Calculations on Ga2NAs (P3m1, trigonal) (+1.2% biaxial strain in the (0001) plane) with GGA-PBEsol yield a DOS within ~0.2 eV of EF of 0.137 states/eV per atom, a strain energy Es of 2.796 meV per atom and a half-trace of the in-plane stress tensor (compression negative) of 2.232 GPa.
With GGA-PBE, we obtain for MoFe2Al (Fm-3m) a DOS within ~0.2 eV of EF of 0.876 states/eV per atom, an average electron speed at the Fermi level of 1.887 10⁵ m/s, a DOS spin polarization near EF of 83.95 % and a largest on-site spin moment of 0.463 μB.
With r²SCAN, we obtain for WRuN (I-4m2, tetragonal) a DOS within ~0.2 eV of EF of 0.724 states/eV per atom.
With DFT-LDA, we obtain for RuCoAl2 (P4/mmm, tetragonal) (-2.4% biaxial strain in the (001) plane, other dimensions held) a DOS within ~0.2 eV of EF of 0.535 states/eV per atom and an average electron speed at the Fermi level of 4.079 10⁵ m/s.
With GGA-PBE, we obtain for Ti2CSn MAX phase (P6_3/mmc, hexagonal) a DOS within ~0.2 eV of EF of 0.446 states/eV per atom.
Calculations on Ti2SiGe3 (C2, monoclinic) (+1% uniaxial strain along [001], other dimensions held) with GGA-PBEsol yield a DOS within ~0.2 eV of EF of 0.375 states/eV per atom.
With WC, we obtain for RhNi (R-3m, rhombohedral) (on the lattice of CoNi) a DOS within ~0.2 eV of EF of 1.587 states/eV per atom, an average electron speed at the Fermi level of 3.435 10⁵ m/s and a largest on-site spin moment of 0.000 μB.
Calculations on LiRu3S6 (P-3m1, trigonal) with RPBE yield a DOS within ~0.2 eV of EF of 1.113 states/eV per atom, a DOS spin polarization near EF of -8.21 % and a largest on-site spin moment of 0.332 μB.
Calculations on WMo2 (Fmmm, orthorhombic) (+4.5% uniaxial strain along [001]) with GGA-PBEsol yield a DOS within ~0.2 eV of EF of 0.585 states/eV per atom, an average electron speed at the Fermi level of 7.287 10⁵ m/s, a strain energy Es of 29.38 meV per atom and a stress along the uniaxial loading direction (positive for tension) of 14.09 GPa.
With r²SCAN, we obtain for a free-standing 2D crystal of ZrSeTe a DOS within ~0.2 eV of EF of 0.201 states/eV per atom.
With rev-vdW-DF2, we obtain for GeNbCSn (R3m, rhombohedral) a DOS within ~0.2 eV of EF of 0.471 states/eV per atom and an average electron speed at the Fermi level of 6.317 10⁵ m/s.
Calculations on TiSiP2I2 (Pm) with r2SCAN+D3(BJ) yield a DOS within ~0.2 eV of EF of 0.241 states/eV per atom.
With DFT-LDA, we obtain for NaCl-type CeSb (+2% biaxial strain in the (001) plane, other dimensions held) (remark: doubtful) a DOS within ~0.2 eV of EF of 3.956 states/eV per atom and a DOS spin polarization near EF of 95.86 %.
With r2SCAN+rVV10, we obtain for NbMoS3Se (P3m1) (at 6 GPa) a DOS within ~0.2 eV of EF of 0.408 states/eV per atom.
Calculations on LaMnZn2 (P4/mmm, tetragonal) with DFT-LDA yield a DOS within ~0.2 eV of EF of 0.806 states/eV per atom, a DOS spin polarization near EF of -10.23 % and a largest on-site spin moment of 3.095 μB.
Calculations on TiVSi4 (Amm2, orthorhombic) with revTPSS yield a DOS within ~0.2 eV of EF of 0.509 states/eV per atom.